With r²SCAN, we obtain for Co3 Ni2 Re1 (P-62m) a largest atomic moment of 1.87 μB, a magnetisation of 1.04 T, a size of the spin polarisation at Fermi level of 46 % and a lead of parallel spins over the best other order of 9 meV per magnetic atom.